{"compound": "Co2Al3Si", "space_group": "Fd-3m", "method": "hybrid DFT (HSE06)", "Poisson's ratio (Hill average)": 0.234}
{"compound": "Nb4MnFe5Al2", "space_group": "Amm2", "method": "DFT (r2SCAN)", "Poisson's ratio (Hill average)": 0.246, "longitudinal speed of sound in a polycrystal [km/s]": 6.562, "transverse speed of sound in a polycrystal [km/s]": 3.809, "elastic Debye temperature [K]": 524.3}
{"compound": "Ni2LiNa3K2O4", "space_group": "C222, no. 21", "method": "DFT (PBEsol)", "Poisson's ratio (Hill average)": 0.375, "longitudinal speed of sound in a polycrystal [km/s]": 4.486, "transverse speed of sound in a polycrystal [km/s]": 2.007, "elastic Debye temperature [K]": 271.9}
{"compound": "B2 RhY", "space_group": "Pm-3m, no. 221", "method": "DFT (r2SCAN)", "Poisson's ratio (Hill average)": 0.368, "longitudinal speed of sound in a polycrystal [km/s]": 4.509, "transverse speed of sound in a polycrystal [km/s]": 2.057, "elastic Debye temperature [K]": 254.5}
{"compound": "MgBa3O", "space_group": "Pm-3m, no. 221", "method": "hybrid DFT (HSE06)", "Poisson's ratio (Hill average)": 0.377, "longitudinal speed of sound in a polycrystal [km/s]": 2.939, "transverse speed of sound in a polycrystal [km/s]": 1.307, "elastic Debye temperature [K]": 133.9}
{"compound": "ZrTaNbMoS8", "space_group": "Pmm2", "method": "rVV10", "Poisson's ratio (Hill average)": 0.301}
{"compound": "ZnO2 (zinc peroxide)", "space_group": "Pa-3, no. 205", "method": "WC", "Poisson's ratio (Hill average)": 0.304, "longitudinal speed of sound in a polycrystal [km/s]": 7.107, "transverse speed of sound in a polycrystal [km/s]": 3.769, "elastic Debye temperature [K]": 589.1}
{"compound": "Cr3Au5", "space_group": "Cmmm", "method": "DFT (PBEsol)", "remark": "not the ground state; doubtful: it relaxed to a cell whose proportions differ from the given one's by over 8%", "Poisson's ratio (Hill average)": 0.384, "longitudinal speed of sound in a polycrystal [km/s]": 3.563, "transverse speed of sound in a polycrystal [km/s]": 1.546, "elastic Debye temperature [K]": 204.8}
{"compound": "Li6S2Se", "space_group": "I4/mmm, no. 139", "method": "DFT (PBEsol)", "remark": "doubtful", "Poisson's ratio (Hill average)": 0.196}
{"compound": "Ca3PBr3", "space_group": "Pm-3m", "method": "DFT (PBEsol)", "Poisson's ratio (Hill average)": 0.235, "longitudinal speed of sound in a polycrystal [km/s]": 4.735, "transverse speed of sound in a polycrystal [km/s]": 2.786, "elastic Debye temperature [K]": 303.0}
{"compound": "Sc4YGd3O12", "space_group": "Pm, no. 6", "method": "DFT (r2SCAN)", "Poisson's ratio (Hill average)": 0.286, "longitudinal speed of sound in a polycrystal [km/s]": 6.896, "transverse speed of sound in a polycrystal [km/s]": 3.777, "elastic Debye temperature [K]": 541.0}
{"compound": "CaInF6", "space_group": "Fm-3m", "method": "DFT (PBEsol)", "Poisson's ratio (Hill average)": 0.381}
{"compound": "Hf2Ti2Mn3Ir", "space_group": "Pmmm", "method": "DFT (r2SCAN)", "remark": "doubtful", "Poisson's ratio (Hill average)": 0.292, "longitudinal speed of sound in a polycrystal [km/s]": 4.709, "transverse speed of sound in a polycrystal [km/s]": 2.552, "elastic Debye temperature [K]": 343.8}
{"compound": "helvite (Mn4Be3Si3O12S)", "method": "hybrid DFT (HSE06)", "remark": "not the ground state", "Poisson's ratio (Hill average)": 0.324, "longitudinal speed of sound in a polycrystal [km/s]": 7.659, "transverse speed of sound in a polycrystal [km/s]": 3.905, "elastic Debye temperature [K]": 563.0}
{"compound": "rock-salt titanium mononitride", "observed": "Poisson's ratio = 0.25, longitudinal speed of sound = 9.4 km/s (Brillouin scattering), transverse speed of sound = 5.72 km/s (Brillouin scattering), Debye temperature = 636 K (rock-salt (B1))", "method": "optPBE-vdW", "Poisson's ratio (Hill average)": 0.227, "longitudinal speed of sound in a polycrystal [km/s]": 9.860, "transverse speed of sound in a polycrystal [km/s]": 5.858, "elastic Debye temperature [K]": 906.5}
{"compound": "Be8SeO7", "space_group": "P3m1", "method": "DFT (PBEsol)", "Poisson's ratio (Hill average)": 0.237, "longitudinal speed of sound in a polycrystal [km/s]": 9.843, "transverse speed of sound in a polycrystal [km/s]": 5.778, "elastic Debye temperature [K]": 954.0}
{"compound": "GaAuZr", "space_group": "F-43m, no. 216", "method": "DFT (r2SCAN)", "Poisson's ratio (Hill average)": 0.316, "longitudinal speed of sound in a polycrystal [km/s]": 4.563, "transverse speed of sound in a polycrystal [km/s]": 2.369, "elastic Debye temperature [K]": 288.5}